DFT results

silver iridium telluride AgIrTe4 in P2_1/c, (100) surface plane, slab: large by RPBE -> energy of adsorption of OH (GGA-RPBE) 0.95 eV, energy of adsorption of OOH (GGA-RPBE) 4.20 eV, OH adsorption energy minus OOH adsorption energy using the RPBE functional -3.255 eV
intermetallic Mn5Co3 in Cmmm, (100) surface plane by RPBE -> energy of adsorption of OH (GGA-RPBE) -0.84 eV